DFT results

At the MACE-MPA-0 (machine-learned potential) level, PtCo2W [Cmcm, orthorhombic] shows a bulk modulus of 288 GPa. According to MS-B86bl, AgScBaS2Se [Cmcm, orthorhombic] has a hole mass (harmonic mean over directions) of 0.598 m_e. According to HSEsol, Ir4MgSr2Sb3 [C222, orthorhombic] has a density of states within about 0.4 eV of the Fermi level of 0.388 states/eV per atom. According to r²SCAN, GaNi6Ta [P4/mmm, tetragonal] has a lattice constant a of 3.597 Å and a lattice constant c of 7.114 Å. At the rev-vdW-DF2 level, the (110) AlIrTcTa surface [F-43m, cubic] (13.1 Å film) shows a work function of 4.93 eV. According to HSEsol, the (110) Al3ZnY4 surface [P4/mmm, tetragonal] (5.0 Å film) (remark: doubtful: it includes the strain energy of another functional's geometry) has a surface energy of 1.22 J/m2. At the rev-vdW-DF2 level, the point defect K_{Y} in yttrium hexaboride [Pm-3m, cubic] (1 in 4) shows a density of states within about 0.4 eV of the Fermi level of 0.088 states/eV per atom. According to r²SCAN, the (10-10) surface of TaCrAlC [P63mc] (12.9 Å film) has a work function of 4.24 eV. According to r²SCAN, Co4Pt4Ni5Rh [Pm] (remark: doubtful: it includes the strain energy of another functional's geometry) has a formation energy of 0.01 eV/atom. According to HSE06, the (100) Al3CoRu2 surface [P4/nmm, tetragonal] (8.3 Å film) has a theoretical band gap of 0.00 eV. According to HSE06, a (0001) slab of Zn6CuZr2 (about 11 Å thick (on the ordered crystal's own axes), with Hg for the outermost Zn) has a theoretical band gap of 0.00 eV. According to r²SCAN+rVV10, a sheet of TaMo2S3Se3 [Cm] (2 layers) has a density of states within about 0.2 eV of the Fermi level of 0.339 states/eV per atom. According to AM05+SOC, 6H-SiC [P63mc] has a theoretical widest gap near the Fermi level of 1.905 eV and a theoretical gap between filled and empty levels of 1.905 eV. In experiments on it, the band gap is 3.0 eV (6H, indirect). At the HSE06 level, Sn2RhCo2Sc2 [Cm, monoclinic] shows a volume of 16.7 Å³/atom. According to optB86b-vdW, the (100) GaIn2As2Sb surface [I-4m2, tetragonal] (10.7 Å film) has an electron affinity of 4.36 eV. According to MS-PBEl, CuScSr2O6 [Fm-3m, cubic] has a density of states within about 0.4 eV of the Fermi level of 0.434 states/eV per atom. At the WC level, the (100) potassium aurate surface [Cmcm, orthorhombic] (4.3 Å film) shows a theoretical band gap of 1.56 eV. At the r²SCAN level, the point defect In_{Mg} in Cu4PtMg [F-43m, cubic] (1 in 4) shows a density of states within about 0.4 eV of the Fermi level of 0.349 states/eV per atom. At the r²SCAN+SOC level, the neutral point defect W_{Mo} (next to 1 Mo and 7 W) in Mo3W8Ta [C2/m, monoclinic] (36-atom cell) shows a density of states within about 0.4 eV of the Fermi level of 0.416 states/eV per atom. At the HSE06 level, the point defect Se_{P} in In2Ni8P [P4/mmm, tetragonal] (1 in 4) shows a density of states within about 0.4 eV of the Fermi level of 0.365 states/eV per atom. According to PET-OMat-S (machine-learned potential), PtCoZr4 [I422, tetragonal] has a bulk modulus of 124 GPa. At the vdW-DF2 level, the (10-10) Ni5Pd surface [P-3m1, trigonal] (6.6 Å film) (remark: doubtful: it includes the strain energy of another functional's geometry) shows a surface energy of 1.52 J/m2. At the r²SCAN+rVV10 level, the point defect Sc_{Ti} (7-fold site) in Ti5Se4 [I4/m, tetragonal] (1 in 15) (remark: doubtful: it includes the strain energy of another functional's geometry) shows a substitution energy of -0.37 eV. According to PET-OMat-S (machine-learned potential), Y5Te [P4/mmm, tetragonal] has a formation energy of -0.37 eV/atom. At the HSE12s level, D022 niobium trialuminide shows a density of states within about 0.4 eV of the Fermi level of 0.133 states/eV per atom. At the HSE12 level, the (100) ordered In0.25Ga0.25Al0.5P surface [I-42m, tetragonal] (13.9 Å film) shows an electron affinity of 3.77 eV. According to r²SCAN+SOC, TaSi2C3 [Cmc21] has a volume of 11.3 Å³/atom. At the r²SCAN level, the (100) GaCu2LaGe surface [P4/nmm, tetragonal] (6.3 Å film) (remark: doubtful) shows a density of states within about 0.2 eV of the Fermi level of 0.571 states/eV per atom. According to optB88-vdW, the (001) surface of Au3In [Pmmn] (5.1 Å film) (remark: doubtful: it includes the strain energy of another functional's geometry) has a surface energy of 0.64 J/m2. At the SCAN level, the neutral point defect V_{N} in SnSc4N2S [P-6m2, hexagonal] (32-atom cell, from the pure elements) (remark: doubtful: it includes the strain energy of another functional's geometry) shows a formation energy of 5.12 eV. At the LAK level, Se substituting for S (3-fold site) in SnGe4S2Te3 [Cm] (1 in 6) (remark: doubtful: it includes the strain energy of another functional's geometry) shows a substitution energy of -0.38 eV. According to GGA-PBEsol, a neutral Li vacancy (6-fold site) in Li2CrCl4 [C2/c] (28-atom cell, from the pure elements) (remark: not the ground state) has a formation energy of 2.20 eV.